Th3Al2 (P4/mbm); DFT (r2SCAN); formation energy from the elements: -0.25 eV per atom
F7KYb2 (No. 65); DFT (r2SCAN); CBM effective mass: 42.00 m₀
BaCuLaSe2Te (No. 63); r2SCAN+rVV10; Ba 5p orbital occupancy per atom: 6.0; normalized first moment of the occupied Ba 5p projected density of states about the VBM: -13.20 eV; La 5d orbital occupancy per atom: 1.9; La 4f orbital occupancy per atom: 0.2; normalized first moment of the occupied La 4f projected density of states about the VBM: -1.38 eV; Cu 3d orbital occupancy per atom: 9.8
CuInLaMg (No. 216); DFT (r2SCAN); wavelength of the reflectance dip: 480 nm; reflectance at the dip minimum: 51 %
AsO5W (No. 15); hybrid DFT (HSE06); calculated lowest direct bandgap: 1.12 eV
Co3Al3Si (R-3m); DFT (r2SCAN); average partial charge on cobalt by Bader partitioning: -1.91 e; average partial charge on aluminum by Bader partitioning: 1.97 e; average partial charge on silicon by Bader partitioning: -0.18 e
AgAsOSe (No. 4); DFT (r2SCAN); B/G: 2.66; P-wave velocity V_P: 2.54 km s⁻¹; v_t: 1.27 km s⁻¹; mean acoustic wave velocity: 1.42 km s⁻¹; T_Debye: 153 K; minimum lattice thermal conductivity κ_min: 0.37 W/(m·K)
Br8Fe2RbSn (No. 1); hybrid DFT (HSE06); calculated lowest direct bandgap: 2.08 eV; calculated band gap with SOC: 2.06 eV
BaIr2Zn3 (No. 63); DFT (r2SCAN); real part of the dielectric constant at a wavelength of 633 nm: -3.6; imaginary part of the dielectric function at 633 nm: 14
Cu5GaSc6 (No. 65); DFT (r2SCAN); Sc 3d orbital occupancy per atom: 1.9; mean energy of the filled scandium 3d states measured from the Fermi level: -1.92 eV; Cu 3d orbital occupancy per atom: 9.7; mean energy of the filled copper 3d states measured from the Fermi level: -3.34 eV; Ga 4s orbital occupancy per atom: 1.3; mean energy of the filled gallium 4s states measured from the Fermi level: -6.61 eV
CuNiScZr (No. 38); DFT (r2SCAN); average partial charge on scandium by Bader partitioning: 1.52 e; average partial charge on zirconium by Bader partitioning: 1.35 e; average partial charge on nickel by Bader partitioning: -1.52 e; average partial charge on copper by Bader partitioning: -1.35 e
Sc6PN2S3 (C2/m); DFT (r2SCAN) (remark: metallic, and in good metals electrons carry most of the heat); B/G: 1.38; P-wave velocity V_P: 8.05 km s⁻¹; v_t: 4.89 km s⁻¹; mean acoustic wave velocity: 5.40 km s⁻¹; T_Debye: 642 K; minimum lattice thermal conductivity κ_min: 1.6 W/(m·K)
MnS8Ti3 (No. 166); r2SCAN+rVV10; Fermi-level density of states: 0.020 per eV per atom
ordered Cs1.5Na0.5BeH4 (No. 164); r2SCAN shifted to the HSE06 gap; direct optical absorption onset E_onset at 1 μm⁻¹: 5.44 eV; calculated absorption onset energy minus bandgap: 0.13 eV; direct optical absorption onset E_onset at 10 μm⁻¹: 5.83 eV; α at 589 nm (direct transitions only): 0.00 per μm; theoretical maximum power conversion efficiency of a 0.5 μm thick solar cell from direct absorption: 0.0 %
KAgUTe3 (Cmcm); r2SCAN+rVV10 shifted to the HSE06 gap; refractive index n (λ → ∞): 2.70; ε_inf: 7.31; real part of the complex refractive index at 589 nm: 3.02; birefringence in the long-wavelength limit: 0.303; Δn(589 nm): 0.444; direct optical absorption onset E_onset at 1 μm⁻¹: 1.92 eV
C18H6F18N2 (P-1); r2SCAN+rVV10; CBM effective mass: 3.80 m₀
C15H12Ag2N4O6S (P-1); r2SCAN+rVV10; conduction-band effective mass at 7° from the a axis: 2.9 m₀; m_e* (7° from c*): 16 m₀; electron effective mass m_e* (7° off the b-axis): 47 m₀
Na2NpCl6 (P42/mnm); r2SCAN+rVV10 shifted to the HSE06 gap; refractive index n (λ → ∞): 1.69; ε_inf: 2.85; real part of the complex refractive index at 589 nm: 1.72; birefringence in the long-wavelength limit: 0.020; Δn(589 nm): 0.021; V-number: 35
CoMn5(PO4)6 (P1); r2SCAN+U shifted to the HSE06 gap; calculated absorption onset energy minus bandgap: 0.09 eV; direct optical absorption onset E_onset at 10 μm⁻¹: 2.45 eV; α at 589 nm (direct transitions only): 0.63 per μm; theoretical maximum power conversion efficiency of a 0.5 μm thick solar cell from direct absorption: 19.2 %
LiInTeSe (Cc); r2SCAN+rVV10; average volume of lithium atoms by Bader partitioning: 3.9 Å^3; average volume of indium atoms by Bader partitioning: 22.7 Å^3; average volume of tellurium atoms by Bader partitioning: 48.9 Å^3; average volume of selenium atoms by Bader partitioning: 40.9 Å^3
AcLa2O8Pu (No. 10); r2SCAN shifted to the HSE06 gap; principal refractive index at 589 nm (31° from a): 2.37; refractive index n for 589 nm light polarised at 38° to the c axis: 2.59; refractive index n_b at 589 nm: 2.65
SrCuW2O8 (P-1); r2SCAN+U; average partial charge on strontium by Bader partitioning: 1.71 e; average partial charge on copper by Bader partitioning: 1.28 e; average partial charge on tungsten by Bader partitioning: 3.14 e; average partial charge on oxygen by Bader partitioning: -1.16 e
Pd7Sb2Sn (No. 139); DFT (r2SCAN); reflectivity at 450 nm: 51 %; reflectivity at 550 nm: 62 %; reflectivity at 633 nm: 63 %; reflectivity at 650 nm: 64 %
In3IrRhZr3 (No. 174); DFT (r2SCAN); Im ε_inter at ħω = 0.5 eV: 45; Im ε_inter at ħω = 0.75 eV: 46; Im ε_inter at ħω = 1 eV: 46; Im ε_inter at ħω = 1.25 eV: 36; Im ε_inter at ħω = 1.5 eV: 31; Im ε_inter at ħω = 2 eV: 25